Calculated properties

At the PBEsol level, CdIn2SeS3 (P1) shows a hole mass (harmonic mean over directions) of 0.347 m_e and an energy of mixing from CdIn2Se4 and CdIn2S4 in the I-4 structure of 1.278 meV/atom.
According to PBE, a (100) film of LaGaAl (about 13 Å thick (on the ordered crystal's own axes)) has a theoretical band gap of 0.00 eV.
At the PBEsol level, the PtNiGeSi (010) surface (Pmc21) (5.9 Å film) shows a work function of 4.80 eV.
At the r²SCAN level, pyrite-type CuS2 shows an energy of formation of -0.21 eV/atom.
According to PBEsol, a Mg_In center (next to 3 P and 1 Sb) in In2GaP2Sb (P3m1) (12.5% Mg) has a theoretical gap between filled and empty levels of 0.000 eV.
According to PBEsol, HgCdSTe (P3m1) has a volume of 29.7 Å³/atom.
According to PBE, C substituting for N (site 2 of 4) in In3GaN4 (P3m1) (25% C) (remark: doubtful) has a net spin moment of the cell of 0.250 μB and a largest spin moment on one atom of 0.159 μB.
According to MACE-MPA-0 (machine-learned potential), Zr2IrAuSn2 (R3m) has a bulk modulus of 113 GPa.
At the r²SCAN+rVV10 level, a neutral Vac_W center (next to 6 S) in W2Mo2S5Se3 (P3m1) (36-atom cell) shows a theoretical gap between filled and empty levels of 0.000 eV.
At the LDA level, a sheet of BeSiCTe (R3m) (3 layers) shows a theoretical band gap of 0.00 eV.
According to PBE, Zn3S2Se (Cm) has a volume of 21.7 Å³/atom.
According to MACE-MPA-0 (machine-learned potential), Tl3AsSeS2 (Cm) has a volume of 30.1 Å³/atom.
According to LDA, TaWCo3Cu (R3m) has a density of states within about 0.4 eV of the Fermi level of 1.319 states/eV per atom.
According to rev-vdW-DF2, α-GeSe (Pnma) has an energy of formation of -0.25 eV/atom. When it is measured, the formation enthalpy is -50.3 kJ/mol (298.15 K, fluorine combustion calorimetry).
According to PW91, the WSBr (001) surface (F-43m) (15.1 Å film) has a theoretical smallest direct gap of 0.616 eV.
According to PBE, the wurtzite InAs (11-20) surface (P63mc) (8.7 Å film) has an ionization energy of 5.09 eV. Measurements on InAs (F-43m) find an ionisation energy of 5.3 eV (photoemission threshold).
According to PET-OMAD-S (machine-learned potential), a neutral Si_W center in W2MoSi6 (Fmmm) (27-atom cell, from the pure elements) has a defect formation energy of 4.07 eV.
At the LDA level, the NbCoPb (110) surface (F-43m) (10.6 Å film) (remark: doubtful: it includes the strain energy of another functional's geometry) shows a surface energy of 2.17 J/m2.
At the r²SCAN level, KNaBiNbO6 (F-43m) (remark: doubtful) shows a hole mass (harmonic mean over directions) of 1.489 m_e.
According to LDA, Zn substituting for Al (site 2 of 2) in Al3BN4 (Cmc21) (1 in 18) has a net spin moment of the cell of 0.905 μB and a largest spin moment on one atom of 0.106 μB.
According to WC, TaCu (R-3m) has a density of states within about 0.2 eV of the Fermi level of 0.756 states/eV per atom and a mean Fermi velocity of 5.476 10⁵ m/s.
At the PBEsol level, the Bi2Sb2Se3Te3 (010) surface (Cm) (4.2 Å film) shows an electron affinity of 3.22 eV.
According to PBEsol, the (010) surface of HfSiO4 (Cmmm) (6.5 Å film) has an electron affinity of 5.37 eV.
According to HSEsol, Zn2SSe (R3m) has a theoretical band gap of 2.57 eV.